1. Al$_{6}$MoO$_{12}$ [#148]: MS-B86bl (remark: doubtful) hole conductivity effective mass (directional harmonic mean) 2.656 mₑ
2. PbGe$_{3}$Se$_{2}$Te$_{2}$ [#42]: r²SCAN (remark: doubtful) hole conductivity effective mass (directional harmonic mean) 0.131 mₑ
3. WMo$_{2}$Se$_{6}$ [#187], (0001) plane strained biaxially by +1.5%: r²SCAN hole conductivity effective mass (directional harmonic mean) 1.009 mₑ
4. BaLaNO [#160], (0001) plane strained biaxially by -2.4%: r²SCAN hole conductivity effective mass (directional harmonic mean) 1.050 mₑ, E$_{strained}$ − E$_{unstrained}$ 14.34 meV/atom, avg. in-plane stress (+ = tension) -4.742 GPa
5. C5H12O4 [I-4]: r2SCAN+D3(BJ) hole conductivity effective mass (directional harmonic mean) 3.058 mₑ
6. HfZr$_{2}$SiO$_{8}$ [#71]: GGA-PBEsol hole conductivity effective mass (directional harmonic mean) 1.728 mₑ
7. C$_{6}$H$_{5}$BrN$_{2}$ [#2], P = 1 GPa: optPBE-vdW (remark: doubtful) hole conductivity effective mass (directional harmonic mean) 3.702 mₑ
8. YSiNO$_{2}$ [#74]: r²SCAN hole conductivity effective mass (directional harmonic mean) 0.623 mₑ
9. AuGaSe$_{2}$ [#72]: sX-LDA (remark: doubtful) hole conductivity effective mass (directional harmonic mean) 0.289 mₑ
10. Li$_{2}$Ba$_{2}$AsBi [#38]: r²SCAN hole conductivity effective mass (directional harmonic mean) 0.269 mₑ, ΔE vs. P-6m2 order -0.680 meV/atom
11. K$_{2}$Ge$_{2}$Br$_{4}$ICl [#6]: HSE (remark: doubtful) hole conductivity effective mass (directional harmonic mean) 1.128 mₑ
12. Zn4S2SeTe [Ama2]: r²SCAN hole conductivity effective mass (directional harmonic mean) 0.300 mₑ, ΔE vs. I-42m order 11.17 meV/atom
13. Al$_{5}$P$_{2}$AsSb$_{2}$ [#44], P = 1.5 GPa: r²SCAN hole conductivity effective mass (directional harmonic mean) 0.273 mₑ
14. Na$_{2}$ScSbSe$_{2}$S$_{2}$ [#10]: optPBE-vdW hole conductivity effective mass (directional harmonic mean) 0.391 mₑ
15. BaSrTl4Te4 [P2/m]: r2SCAN+rVV10 hole conductivity effective mass (directional harmonic mean) 0.303 mₑ
16. CS$_{2}$ (carbon disulfide) [#136]: rVV10 (remark: doubtful) hole conductivity effective mass (directional harmonic mean) 1.055 mₑ
17. Ba$_{3}$CdO$_{4}$ [#38]: WC (remark: doubtful: the gap is so narrow that the bands may be inverted) hole conductivity effective mass (directional harmonic mean) 0.801 mₑ
18. Li$_{2}$AgF$_{3}$ [#164], P = 4.5 GPa: EV93 (remark: doubtful) hole conductivity effective mass (directional harmonic mean) 2.993 mₑ
19. α-cristobalite germanium dioxide [#92], +2.4% (100) biaxial strain, out-of-plane dimension fixed: AK13 hole conductivity effective mass (directional harmonic mean) 3.617 mₑ
20. C16H4Cl4N4 [P-1], +0.5% biaxial strain in the (010) plane: HSE06+D3(BJ) (remark: doubtful) hole conductivity effective mass (directional harmonic mean) 1.261 mₑ
21. Mg$_{2}$SnSi$_{2}$O$_{8}$ [#12]: r²SCAN (remark: doubtful) hole conductivity effective mass (directional harmonic mean) 2.838 mₑ
22. C$_{2}$H$_{12}$Ga$_{2}$N$_{2}$ [#14], P = 0.5 GPa: r2SCAN+D3(BJ) (remark: doubtful) hole conductivity effective mass (directional harmonic mean) 2.133 mₑ
23. BaYSe$_{2}$Cl [#123]: GGA-PBEsol hole conductivity effective mass (directional harmonic mean) 0.457 mₑ, isotropic shear modulus μ (Hill approximation) 24.43 GPa, polycrystalline Young's modulus (Hill) 62.98 GPa, C$_{11}$ 109.5 GPa, C$_{12}$ 24.65 GPa
24. CaAl2S4 [I422], +0.8% uniaxial strain along [100]: LDA (remark: doubtful) hole conductivity effective mass (directional harmonic mean) 1.091 mₑ
25. Al$_{5}$PSb$_{4}$ [#160], (0001) plane strained biaxially by +1.5%: OFR2 hole conductivity effective mass (directional harmonic mean) 0.213 mₑ
26. In5Ga2ScN8 [P3m1]: LDA hole conductivity effective mass (directional harmonic mean) 0.317 mₑ
27. SbGaCl$_{6}$ [#148]: r²SCAN (remark: doubtful: two programs disagree under PBEsol) hole conductivity effective mass (directional harmonic mean) 1.507 mₑ
28. CO2 [P42/mnm], at 1.5 GPa: r2SCAN+D3(BJ) (remark: doubtful: two programs disagree under rVV10) hole conductivity effective mass (directional harmonic mean) 2.549 mₑ
29. KCO$_{2}$H [#63], (100) plane strained biaxially by +2%: GGA-PBEsol hole conductivity effective mass (directional harmonic mean) 2.180 mₑ, median photon energy of the optical transitions 11.76 eV, E$_{strained}$ − E$_{unstrained}$ 0.721 meV/atom, avg. in-plane stress (+ = tension) 0.639 GPa
30. SnSi$_{7}$C$_{8}$ [#160], (0001) plane strained biaxially by -1%: GGA-PBEsol hole conductivity effective mass (directional harmonic mean) 0.607 mₑ, E$_{strained}$ − E$_{unstrained}$ 3.833 meV/atom, avg. in-plane stress (+ = tension) -5.594 GPa
31. C6H8FNTe2 [P41]: r2SCAN+D3(BJ)-ATM hole conductivity effective mass (directional harmonic mean) 2.198 mₑ
32. Ca$_{4}$Bi$_{4}$O$_{8}$IBr$_{3}$ [#8], (010) plane strained biaxially by -1%: r²SCAN hole conductivity effective mass (directional harmonic mean) 1.764 mₑ, E$_{strained}$ − E$_{unstrained}$ 1.493 meV/atom, avg. in-plane stress (+ = tension) -0.971 GPa